| Formula | Symmetry | Method | Remark | Energy relative to the P42/mnm structure [meV/atom] |
|---|---|---|---|---|
| trigonal Zr2N | P-3m1 | HSE12s+SOC | doubtful: it includes the strain energy of another functional's geometry | 36.29 |
| bromellite (BeO) | - | RPA@r²SCAN | - | -21.36 |